Computed values

We ran B3LYP-D4/C-PCM with no outer waters on aqueous-phase [Cu(H2PO2)(H2O)5]+ (octahedral, doublet, ligand bound by 1 O; ligand, in any protonation state: hypophosphite) and found that its O-H bond length of the most positive H is 0.972 Å, its zero-point energy is 393.3 kJ/mol and its coordination number of Cu is 6.

We ran ωB97M-V/SMD//B3LYP-D4 on the third transition state in the aqueous cleavage of the Ge-N bond of Ge(OH)3-NHGe(OH)3 (a cluster model of the oxidised surface of a nitride of Ge) by water (3 further explicit waters, in pure water, associative path; at this point: Ge-N breaks) and found that its Ge-N Wiberg bond order (bond to the leaving group) is 0.15, its intrinsic atomic orbital charge on the central Ge is 1.75 e and its intrinsic atomic orbital charge on the leaving N is -0.94 e.

We ran harmonic transition-state theory on optB88-vdW//rev-vdW-DF2 on the reaction CHC* → CH* + C* on Ru/Si-terminated CsCl-type RuSi(110) (remark: the same calculation in rev-vdW-DF2 missed its lab check on barriers; a much lower path may exist) and found that its log10 of the forward rate constant in s⁻¹ (200 °C) is -3.1, its log10 of the forward rate constant in s⁻¹ (300 °C) is -0.4, its log10 of the forward rate constant in s⁻¹ (400 °C) is 1.5 and its log10 of the backward rate constant in s⁻¹ (300 °C, per site at unit coverages) is 3.8.

When the reaction Ga-O-H* + Hf(NMe2)4 → Ga-O-Hf(NMe2)3* + HNMe2 (next cycle's ligand exchange; following O-H* + GaMe3 → O-GaMe2* + CH4 and then O-GaMe2* + H2O → O-GaMe(OH)* + CH4 and then O-GaMe(OH)* + H2O → O-Ga(OH)2* + CH4; the grafted Ga is bonded to one O and one OH of the surface) on α-cristobalite SiO2(101) terminated by 4.9 non-geminal single silanol groups per nm² (slab model with a 1.63 nm² lateral cell) is calculated with r2SCAN+rVV10 (remark: other bonds change too), the H-N distance at the transition state (a bond that the reaction forms) is 1.52 Å, the Hf-O distance at the transition state (a bond that the reaction forms) is 2.14 Å, the O-H distance at the transition state (a bond that the reaction breaks) is 1.08 Å, the Hf-N distance at the transition state (a bond that the reaction breaks) is 2.19 Å and the lower bound on the transition state's imaginary frequency is 441 cm-1.